| formula | case | method | remark | isotropic part of the ⁶⁷Zn hyperfine interaction [MHz] | ⁶⁷Zn hyperfine principal value (smallest in magnitude) [MHz] | ⁶⁷Zn hyperfine principal value (intermediate in magnitude) [MHz] | largest-magnitude ⁶⁷Zn A-tensor principal component [MHz] |
|---|---|---|---|---|---|---|---|
| amorphous In-Ga-Zn oxide (In:Ga:Zn = 1:2:1) | Zn atom (neighbours O at 1.92, 2.01, 2.05 and 2.14 Å; nearest metal Ga at 2.82 Å; 1.84 Å from the defect) at an O vacancy (charge +1; the missing O was bonded to 1 In and 2 Zn; nearest metals Zn at 1.8 Å, In at 1.8 Å, Zn at 1.9 Å, Ga at 3.5 Å and Ga at 3.7 Å) | r2SCAN meta-GGA | not checked against measurements; a learned potential made the glass; the isotropic part lacks core polarization; this form is never the stable one in HSE06 | 53.3 | 48.7 | 51.2 | 59.9 |
| In-Ga-Zn oxide (amorphous, 1:1:4 metal atomic ratio) | Zn atom (neighbours O at 1.86, 1.90 and 2.01 Å; nearest metal Zn at 2.76 Å; 1.89 Å from the defect) at an O vacancy (charge +1; the missing O was bonded to 1 In and 3 Zn; nearest metals Zn at 1.7 Å, Zn at 1.7 Å, Zn at 1.9 Å, In at 2.4 Å and Ga at 3.6 Å) | r2SCAN meta-GGA | not checked against measurements; a learned potential made the glass; the isotropic part lacks core polarization; this form is never the stable one in HSE06 | 26.1 | 15.1 | 26.7 | 36.5 |
| amorphous In-Zn oxide (In:Zn = 1:2) | Zn atom (neighbours O at 1.98, 1.99, 2.03, 2.07 and 2.20 Å; nearest metal Zn at 2.78 Å; 4.38 Å from the defect) at interstitial H (charge 0; as H on metal; nearest metals Zn at 1.7 Å, Zn at 1.8 Å, Zn at 2.5 Å, Zn at 3.1 Å and In at 3.3 Å) | r2SCAN meta-GGA | a learned potential made the glass; the structure isn't a minimum in HSE06; the isotropic part lacks core polarization; this form is never the stable one in HSE06 | -12.6 | -7.9 | -12.2 | -17.7 |
| amorphous Ga-Zn oxide (Ga:Zn = 1:1) | Zn atom (neighbours O at 1.88, 1.97 and 2.01 Å; nearest metal Zn at 2.81 Å; 1.7 Å from the defect) at an O vacancy (charge +1; the missing O was bonded to 1 Ga and 3 Zn; nearest metals Zn at 1.6 Å, Zn at 1.7 Å, Zn at 2.4 Å, Ga at 3.1 Å and Ga at 3.3 Å) | LAK on r2SCAN geometries | not checked against measurements; a learned potential made the glass; the isotropic part lacks core polarization; this form is never the stable one in HSE06 | 274 | 261 | 264 | 298 |
| In-Ga-Zn oxide (amorphous, 1:3:6 metal atomic ratio) | Zn atom (neighbours O at 1.89 and 1.90 Å; nearest metal Zn at 2.63 Å; 1.75 Å from the defect) with the most spin in its sphere at an O vacancy holding one H (charge 0; as H on metal; the missing O was bonded to 1 Ga and 3 Zn; nearest metals Zn at 1.6 Å, Zn at 1.7 Å, Zn at 1.8 Å, Zn at 3.5 Å and Zn at 3.5 Å) | HSE06 on r2SCAN geometries | not checked against measurements; a learned potential made the glass; the isotropic part lacks core polarization; this form is never the stable one in HSE06 | 474 | 461 | 465 | 496 |
| amorphous In-Ga-Zn oxide (In:Ga:Zn = 1:1:2) | Zn atom (neighbours O at 1.88, 1.92 and 1.97 Å; nearest metal In at 3.00 Å; 2.42 Å from the defect) at an O vacancy (charge +1; the missing O was bonded to 1 In and 2 Zn; nearest metals Zn at 1.9 Å, In at 2.0 Å, Zn at 2.4 Å, Zn at 2.8 Å and In at 3.4 Å) | LAK on r2SCAN geometries | not checked against measurements; a learned potential made the glass; the isotropic part lacks core polarization; this form is never the stable one in HSE06 | 13.5 | 9.9 | 11.7 | 18.9 |
| amorphous oxide of Ga and Zn in the atomic ratio 5:1 | Zn atom (neighbours O at 1.94, 1.95, 1.98 and 2.01 Å; nearest metal Ga at 3.15 Å; 2.33 Å from the defect) at interstitial H (charge 0; as H on metal; nearest metals Zn at 1.8 Å, Zn at 2.3 Å, Ga at 2.5 Å, Ga at 2.9 Å and Ga at 3.1 Å) | r2SCAN meta-GGA | a learned potential made the glass; the isotropic part lacks core polarization; this form is never the stable one in HSE06 | -10.7 | -8.5 | -11.3 | -12.2 |
| low-density a-InGaZnO4 (ρ = 5.53 g/cm³) | Zn atom (neighbours O at 1.87, 2.02, 2.08 and 2.20 Å; H at 1.69 Å; nearest metal In at 2.90 Å; 1.69 Å from the defect) at interstitial H (charge 0; as H on metal; nearest metals Zn at 1.7 Å, In at 2.4 Å, Zn at 2.7 Å, Zn at 3.0 Å and Zn at 3.8 Å) | r2SCAN meta-GGA | a learned potential made the glass; the structure isn't a minimum in HSE06; the isotropic part lacks core polarization; this form is never the stable one in HSE06 | -63.9 | -39.4 | -66.8 | -85.6 |